cubic boron arsenide, iron at the boron position (FeB) by DD-RSH-CAM (remark: this charge state isn't settled) → minimum Fe–As interatomic distance in charge state +1 2.30 Å, Fe off-site displacement, q = +1 0.07 Å, minimum Fe–As interatomic distance in charge state 0 2.29 Å, Fe off-site displacement, q = 0 0.01 Å, minimum Fe–As interatomic distance in charge state -1 2.27 Å, Fe off-site displacement, q = -1 0.01 Å
amorphous phase of In-Ga-Zn-O with 4:1:1 cation stoichiometry, In atom (with a share of the trapped electrons; neighbours O at 2.25, 2.25, 2.30 and 2.39 Å; nearest metal In at 3.01 Å; 3.86 Å from the defect) at interstitial H (charge -1; as a hydroxyl; nearest metals Ga at 2.5 Å, Zn at 2.7 Å, In at 2.7 Å, Zn at 3.1 Å and In at 3.2 Å) by r2SCAN ΔSCF (remark: not checked against measurements; a learned potential made the glass; it may ionize in a larger cell; metals trap two of the electrons, and in HSE06 such forms are almost never as stable as charge +1; without the cell's charged background, about 0.2 eV higher per unit of positive charge) → indium 3d core-level binding energy minus its mean value in the film without defects -0.37 eV
single ruthenium adatom on W(110) whose surface layer is a quarter Zn by transition-state theory on RPBE with r2SCAN+rVV10's prefactor (remark: not checked against measurements; the added element's arrangement is assumed) → hopping rate per path in the easiest direction at 25 °C 7.6e-14 s⁻¹, hopping rate per path in the easiest direction at 100 °C 1e-08 s⁻¹, hopping rate per path in the easiest direction at 250 °C 0.0068 s⁻¹, hopping rate per path in the easiest direction at 400 °C 12 s⁻¹
SiO2 on the polar faces of 4H-SiC, interstitial H (charge +1; 3.8 Å into the amorphous SiO2 from the interface at the Si face (0001) of 4H-SiC; nearest its centre are H at 0.0 Å, O at 1.0 Å and H at 2.0 Å) in a stack by PBEsol on HSE06 geometries (remark: atoms' shifts narrowly missed their lab check; one small model of the interface; a bond of the stack has broken) → defect-induced initial-state ΔE<sub>B</sub>(O 1s) for one atom at a distance of 2.9 Å from the defect center 0.77 eV, defect-induced initial-state ΔE<sub>B</sub>(Si 2p) for one atom at a distance of 3.0 Å from the defect center 0.62 eV, defect-induced initial-state ΔE<sub>B</sub>(O 1s) for one atom at a distance of 3.2 Å from the defect center 0.51 eV, defect-induced initial-state Si 2p binding-energy shift for one atom 3.3 Å from the defect center (lower-valued of 2 site types at that distance) 0.67 eV, defect-induced initial-state Si 2p binding-energy shift for one atom 3.3 Å from the defect center (higher-valued of 2 site types at that distance) 1.00 eV, defect-induced O 1s core-level binding energy shift (initial-state approximation, mean of 2 atoms at 3.4 Å from the defect centre) 0.56 eV
V_O in amorphous In-Ga-Zn-O (In:Ga:Zn = 1:4:1 at. ratio), number of atoms: 174, sample index: 8 by HSE06 (relaxed in HSE06) + transition-state theory with r2SCAN prefactors (remark: a learned potential made the glass; not checked against measurements) → lg(D / cm² s⁻¹) at 100 °C for q = +2 -18.5, lg(D / cm² s⁻¹) at 200 °C for q = +2 -14.8, lg(D / cm² s⁻¹) at 300 °C for q = +2 -12.4, lg(D / cm² s⁻¹) at 400 °C for q = +2 -10.7
a-In-Ga-Zn-O (In:Ga:Zn = 1:1:2) containing an H_i defect, Δμ = 0 relative to ½H<sub>2</sub>, E<sub>F</sub> = CBM, sample 3 with 162 atoms by DFT (r2SCAN) (remark: a learned potential made the glass; the activation energy is too high, to judge by measurements) → combined formation (lowest) and long-range migration energy, E<sub>f</sub> + E<sub>b</sub>, in the +1 charge state -0.01 eV
gas-phase ion-pair dissociation e⁻ + MgClI → MgI⁺ + Cl⁻ + e⁻ by PBE0-D3(BJ)//ωB97X-D3(BJ) (remark: not checked against measurements) → reaction threshold energy from thermochemistry at 0 K 8.57 eV
reaction H2* → 2 H* on Al-terminated RuAl(100) precovered with 14.9 F per nm², periodic surface cell of 1.07 square nanometres by optB88-vdW//rev-vdW-DF2 (remark: not checked against measurements; the surface itself rearranges) → Δ<sub>r</sub>E for separately adsorbed species -0.68 eV
CH<sub>3</sub>CO adsorbed on the Ru(0001) surface by RPBE//rev-vdW-DF2 (remark: the same calculation in rev-vdW-DF2 missed its lab check) → ΔE<sub>form</sub> with CH<sub>4</sub>, H<sub>2</sub>O and H<sub>2</sub> gases as the energy reference 2.30 eV
ClF<sub>3</sub> adsorbed on the fluorinated wurtzite ZnO(10-10) surface with a surface F density of 11.9 nm⁻², undissociated, 0.75 molecules/nm² by r2SCAN+rVV10 (remark: the surface is metastable, as it has a lower form; at best metastable, as a reacted form is lower in r2SCAN+rVV10) → net Bader charge of the adsorbate -0.08 e, vacuum level shift ΔE<sub>vac</sub> due to adsorption -0.42 eV
InGaZnO<sub>4</sub> (R3m) containing 1.4×10²¹ cm⁻³ of Hf_Ga defects (11.1% of Ga sites), Ga and Zn each in their own layers, periodic dopant array in the neutral charge state, lattice constrained to that of the undoped crystal (r2SCAN) by DFT (r2SCAN) (remark: not checked against measurements) → average linear lattice strain if the cell were allowed to relax 0.582 %, c-axis strain ε<sub>c</sub> for an unconstrained cell 0.545 %, basal-plane strain upon cell relaxation 0.601 %, dopant lattice expansion coefficient β = (Δa/a)/N 4.27 Å^3, computed shift in band-gap energy when only the dopants' lattice strain is included -0.066 eV
the reaction Al(C2H5)3Cl* + TiCl3* → Al(C2H5)2Cl* + Ti(C2H5)Cl3* on Al-terminated γ-TiAl(110) by r2SCAN+rVV10//rev-vdW-DF2 (remark: the same calculation in rev-vdW-DF2 missed its lab check; the energy of spin polarization is rev-vdW-DF2's; the barrier may be too low, as DFT didn't follow the whole path; the slab's lower magnetic state isn't used) → activation barrier from reactants adsorbed at infinite separation 0.35 eV
F in an interstitial site at the Si-terminated CoSi<sub>2</sub>(111)–Ti(0001) coincidence boundary, A = 0.86 nm² per solute, coincidence lattice of 7:12 surface meshes, azimuthal rotation 10.9°, Ti strained by -2.2% and -2.2% by DFT (PBEsol) (remark: not checked against measurements; an idealized interface, with no sites tried inside the Ti; the partner has distorted; the interface was relaxed in a higher electronic state) → E<sub>seg</sub>,min (bulk interstitial reference in CoSi<sub>2</sub>, negative = bound) -4.34 eV
a shorted capacitor of wurtzite AlN (0001) between Ti-ended TiC(111) electrodes, 8 cation planes thick, rock-salt TiC strained to fit the film, abrupt single-domain model by RPBE on r2SCAN+rVV10 geometries (remark: the same calculation in r2SCAN+rVV10 missed its lab check; includes any change in the interface's bonding) → change in the interfacial barrier E<sub>C</sub> − E<sub>F</sub> on ferroelectric switching (P away from minus toward the electrode) -0.76 eV
an isolated pair of neutral Cl and Zr atoms, lowest electronic state found, relative to the separate atoms by scalar-relativistic PBE0 (remark: not checked against measurements) → two-body interaction energy at 0.6 Å separation 727.3 eV, two-body interaction energy at 0.7 Å separation 453.6 eV, two-body interaction energy at 0.8 Å separation 292.7 eV, two-body interaction energy at 0.9 Å separation 189.3 eV, two-body interaction energy at 1 Å separation 122.2 eV, two-body interaction energy at 1.1 Å separation 79.32 eV
pristine Cu(100) surface, etch step SF6(g) → 2 F (each on 2 Cu) + SF4 (on 1 Cu), where the SF4 is held only through its F, with no bond from its S to the surface (SF6 breaking its S-F bond), in-plane supercell area: 1.01 nm2 by RPBE//r2SCAN+rVV10 (remark: not checked against measurements) → ΔE<sub>ads</sub> before reaction (negative if bound) 0.18 eV, reaction energy ΔE<sub>r</sub> from the isolated reactants to the product -1.70 eV
isolated Ca⁰–Ti⁰ atom pair, sign convention: + for a positive Ti end, state: lowest found by scalar-relativistic r2SCAN → net electric dipole at a pair distance of 0.5 Å 1.25 D, net electric dipole at a pair distance of 0.6 Å 1.19 D, net electric dipole at a pair distance of 0.7 Å 1.11 D, net electric dipole at a pair distance of 0.8 Å 0.81 D, net electric dipole at a pair distance of 0.9 Å 0.73 D, net electric dipole at a pair distance of 1 Å 0.29 D
(001) face of silicon (2×1 structure, rest of the surface covered with H), band of the umbrella of GeH3 bonded to Ge (mixed with the umbrella of GeH3 bonded to Si; one mode per cell) at the reacting site after the step Ge2H6(g) → GeH3* + GeH3* (at neighbouring atoms of two dimers in one row (bare Si and bare Ge)), slab model with a cell area of 2.4 nm² by DFT (PBEsol) (remark: the product may have lower forms) → harmonic vibrational frequency 725 1/cm
gas-phase negative ion formation via e⁻ + SiHI → SiH⁻ + I by B2GP-PLYP-D3(BJ)//ωB97X-D3(BJ) (remark: not checked against measurements) → reaction threshold energy from thermochemistry at 0 K 1.84 eV
Ir(111), with a quarter layer of O in fcc hollows (2×2), etch step HBr(g) → Br (on 1 Ir) + H (on 1 O) (HBr splitting its H-Br bond, starting over Ir and O), in-plane supercell area: 1.02 nm2 by RPBE//r2SCAN+rVV10 (remark: not checked against measurements) → ΔE<sub>ads</sub> before reaction (negative if bound) 0.01 eV, reaction energy ΔE<sub>r</sub> from the isolated reactants to the product -0.69 eV
decomposition of chemisorbed or physisorbed COH to surface-bound CO and H on Co/Si-terminated CoSi<sub>2</sub>(110) by harmonic transition-state theory on rev-vdW-DF2 (remark: this method missed its lab check on barriers) → log10(k<sub>1</sub>/s⁻¹), forward step, T = 200 °C 7.9, log10(k<sub>1</sub>/s⁻¹), forward step, T = 300 °C 8.8, log10(k<sub>1</sub>/s⁻¹), forward step, T = 400 °C 9.5, log10 k<sub>b</sub> (s⁻¹ per site, unit coverages) at 300 °C -3.4
amorphous In-Ga oxide (In:Ga = 1:1), O atom (bonded to 1 In and 2 Ga; 3.38 Å from the defect) at interstitial H (charge +1; as a hydroxyl; nearest metals Ga at 2.5 Å, Ga at 2.6 Å, In at 2.7 Å, In at 3.0 Å and In at 3.0 Å) by DFT (r2SCAN) (remark: not checked against measurements; a learned potential made the glass; without the cell's charged background, about 0.2 eV higher per unit of positive charge; with the core hole its sign may differ) → initial-state O 1s core-level binding energy shift relative to the O average in the defect-free film 0.17 eV, ΔE<sub>B</sub>(O 1s, initial state) with respect to the same site in the defect-free cell 0.10 eV
amorphous In-Ga oxide (In:Ga = 1:2), Ga atom (neighbours O at 1.86, 1.86 and 1.88 Å; nearest metal Ga at 2.76 Å; 1.92 Å from the defect) with the most spin in its sphere at an O vacancy (charge +1; the missing O was bonded to 4 Ga; nearest metals Ga at 1.9 Å, Ga at 2.3 Å, Ga at 2.3 Å, Ga at 2.4 Å and Ga at 3.2 Å) by DFT (r2SCAN) (remark: a learned potential made the glass; this form is never the stable one in HSE06) → local s spin magnetization inside the PAW sphere 0.106 electrons, p-projected spin density integrated over the atomic PAW sphere 0.120 electrons, d component of the site-projected spin magnetisation (PAW sphere) 0.009 electrons
hexagonal gallium nitride, vacancy-fluorine pair (V<sub>Ga</sub>–F<sub>i</sub>), charge +1, spin 3/2, about C3v symmetry, nucleus: F with 1 N at 1.46 Å, part of the defect, 2.58 Å from the atom with the most spin by hybrid DFT (HSE06) (remark: a state with opposed spins is lower; the ground state is unsure) → Voronoi atomic spin population ρ 0.068 electrons, integrated s spin density inside the atomic PAW sphere 0.005 electrons, p-projected spin magnetization within the atom's PAW sphere 0.036 electrons